DFT results

r2SCAN meta-GGA gives ruthenium (P6₃/mmc) (in tension along [10-10], other stresses relaxed) a lowest normal-mode frequency of a small supercell at tensile strain ε = 12.5% (centre-of-mass translations omitted, negative for an unstable mode) of 0.80 THz.
r2SCAN meta-GGA gives cobalt disilicide (Fm3̄m) (fluorite-type structure, in biaxial tension in (110), equal strains in the plane, free along its normal) (remark: past the first instability in r2SCAN) a lowest phonon frequency at 6% biaxial strain (small-supercell wavevectors, translational modes excluded, negative if imaginary) of -2.75 THz, a lowest phonon frequency at 8% biaxial strain (small-supercell wavevectors, translational modes excluded, negative if imaginary) of -4.22 THz and a lowest phonon frequency at 13.5% biaxial strain (small-supercell wavevectors, translational modes excluded, negative if imaginary) of -5.47 THz.